Task: estimate the r²SCAN result for Fr2KInCl6 (Fm-3m).
Answer: r2SCAN gap without the coupling 4.34 eV

Task: estimate the r²SCAN result for Cs$_{2}$SnF$_{4}$ (Cmcm).
Answer: r2SCAN gap without the coupling 2.17 eV

Q: What does r²SCAN give for Rb$_{2}$Tl$_{2}$S$_{3}$ (C2/m)?
A: The r2SCAN gap without the coupling is 0.71 eV.

Q: What does r²SCAN give for Ba$_{6}$Te$_{3}$SeS$_{2}$ (C2/m)?
A: The r2SCAN gap without the coupling is 1.96 eV.

Q: What does r²SCAN give for BaGa$_{4}$Se$_{7}$ (Pc)?
A: The r2SCAN gap without the coupling is 2.14 eV.
In experiments on BaGa4Se7 (Pc), the band gap is 2.64 eV.

Task: estimate the r²SCAN result for C$_{9}$H$_{7}$NS$_{2}$ (P2$_{1}$/c).
Answer: r2SCAN gap without the coupling 2.96 eV

Q: What does r²SCAN give for ordered Cs$_{0.6}$Na$_{0.4}$Br (Immm)?
A: The r2SCAN gap without the coupling is 4.88 eV.

Q: What does r²SCAN give for monoclinic rubidium potassium gallium iodide (RbK2GaI4) (P2/m, monoclinic)?
A: The r2SCAN gap without the coupling is 3.51 eV.